Within DFT-r2SCAN, Mn$_2$Rh$_4$AlSi (P4/mmm, No. 123) (remark: doubtful: it includes the strain energy of another functional's geometry) is found to have an alloy formation enthalpy from the Fm-3m parent compounds MnRh$_2$Al and MnRh$_2$Si of -37.51 meV atom⁻¹.